First-principles data

With G₀W₀@r2SCAN, before the exciton, we obtain for orthorhombic Lu$_{2}$O$_{3}$ in Pbcn a calculated G0W0 band gap without excitonic effects of 6.33 eV.

Measurements on Na2Si2O5 (amorphous) find a refractive index of 1.507 (at 589 nm). Calculations on monoclinic Na$_{2}$Si$_{2}$O$_{5}$ in P2$_{1}$ with r2SCAN, of the electrons alone, at long wavelengths yield a n$_{max}$ − n$_{min}$ of 0.013 and an index of refraction of 1.516.

Calculations on cubic Na$_{4}$ZnGa$_{12}$P$_{10}$ in I-43m with HSE06 yield a calculated minimum direct energy gap of 1.37 eV.

Calculations on tetragonal Mn$_{2}$VO$_{6}$ in P4$_{2}$/mnm with r2SCAN+U yield a highest magnetic moment on any atom of 2.72 μ_B, a spontaneous magnetization of 0.95 T and an energy change from FM to the most stable non-FM ordering of 16 meV per magnetic atom.

With r2SCAN, we obtain for a (211)-oriented surface of cubic ordered CsHg$_{0.5}$Cd$_{0.5}$Br$_{3}$ in Fm-3m (remark: perhaps lowered by a distortion) a specific surface energy of 0.12 J/m².

Calculations on LiBaYMg2Ag2Sb4 in P21/m with r2SCAN yield a net magnetic moment μ of 0.00 μ_B/atom.

With r2SCAN, we obtain for hexagonal Hf$_{3}$W$_{2}$Si$_{3}$B in P6$_{3}$/mcm a net magnetic moment μ of 0.00 μ_B/atom.

Calculations on rhombohedral GaIrSe$_{3}$ in R3m with r2SCAN+D4 yield a net magnetic moment μ of 0.00 μ_B/atom.